Calculated properties

Within r2SCAN+rVV10 with HSE06 band edges, a molybdenum dopant on an indium site (Mo<sub>In</sub>) in ordered In<sub>0.75</sub>Al<sub>0.25</sub>As (P-43m, cubic) (an ordered alloy, with the pure elements as reservoirs) (remark: not checked against measurements) is found to have a formation energy (E<sub>F</sub> = E<sub>g</sub>/2) of 2.16 eV and a favored charge state for the Fermi level at the gap center of 1 e.
N on Ge's site in diamond-cubic Ge (Fd-3m) was studied in HSE06, where its nearest-neighbour distance d<sub>NN</sub> of N (neighbour: Ge), charge 0 equals 2.12 angstrom, its off-centre displacement of the N atom at charge 0 equals 0.00 angstrom, its nearest-neighbour distance d<sub>NN</sub> of N (neighbour: Ge), charge -1 equals 2.10 angstrom and its off-centre displacement of the N atom at charge -1 equals 0.02 angstrom.
Within transition-state theory on HSE06-D3(BJ)//r2SCAN+rVV10, tricarbonyl(trimethylenemethane)ruthenium adsorbed on a full inhibitor layer of acetic acid (bound by AcOH + OH* → C2H3O2* + H2O; 4.5 per nm²) on hydroxylated m-ZrO<sub>2</sub>(-111), bridging OH coverage 4.5 nm⁻² (1.33 nm² cell) (remark: not checked against measurements; with estimated vibrations) is found to have an Arrhenius activation energy of molecular desorption at 250 °C of 0.72 eV, a log10 k<sub>des</sub> (k<sub>des</sub> in s⁻¹) for desorption of the intact molecule at 150 °C of 9.2, a log10 k<sub>des</sub> (k<sub>des</sub> in s⁻¹) for desorption of the intact molecule at 250 °C of 10.9 and a log10 k<sub>des</sub> (k<sub>des</sub> in s⁻¹) for desorption of the intact molecule at 350 °C of 12.0.
Pb-doped Ge (Fd-3m, 6.8×10²⁰ cm⁻³, 1.56 at.% substitutional Pb) (periodic array of neutral dopants, at the undoped r2SCAN lattice, no spin-orbit coupling, conduction band edge taken at L) was studied in r²SCAN (remark: not checked against measurements), where its doped-to-undoped conduction band velocity ratio at the filling level for one electron per dopant, corrected for supercell band folding equals 1, its spectral weight retained by the unfolded CB at the energy that one electron per dopant would fill it to equals 98 %, its proportion of conduction-band wavefunction weight on Pb sites at E<sub>F</sub> assuming one electron per dopant equals 1.2 % and its contribution of the replaced host atom to the conduction band before doping, at the Fermi level for one electron per dopant equals 1.6 %.